At the DFT (LDA) level, a neutral copper-on-arsenic antisite in As1 Cu1 Si1 Zr1 (space group P4/nmm) (32-atom simulation cell, with respect to the elemental phases) (remark: doubtful: it includes the strain energy of another functional's geometry) shows an E<sub>f</sub> of 1.87 eV.
At the DFT (r2SCAN) level, a neutral oxygen interstitial defect in gray tin (Sn) (32-atom simulation cell, with respect to the elemental phases) shows an E<sub>f</sub> of -1.41 eV.